Computed values

harmonic transition-state theory on rev-vdW-DF2 predicts that *CH3CHCH2 → *CH2CHCH2 + *H on CO*-precovered Ir(211), 7.3 CO* nm⁻² (1.09 nm² cell) (remark: this method missed its lab check on clean surfaces' barriers; the layer has a lower arrangement that the search missed; the barrier may be too high, as the path starts above the reactants' lowest state; the layer rearranges into a higher form than its reference, and a lower one may exist; any barrier to entering the layer is left out) has a log10 of the reaction probability per collision from the gas (300 °C, if the layer doesn't block it) of 0.0.